DFT results

formula	symmetry	system	method	result
Ru₂Si	#12	v(Ru)× (12-fold site), simulation box of 36 atoms	GGA-PBEsol	N(E) within ~0.4 eV of EF 0.664 states/eV per atom
Au₁₂In₃Sb	#42	-	HSE03	N(E) within ~0.4 eV of EF 0.256 states/eV per atom
FeCo₅Ni₂	#139	-	PBEsol+DMFT	largest long-lived d-shell local moment in the paramagnetic state 1.998 Bohr magnetons; max. d-shell μ_inst 2.483 Bohr magnetons
TiTa₂NiSi₄	#25	-	GGA-PBEsol	N(E) within ~0.4 eV of EF 0.613 states/eV per atom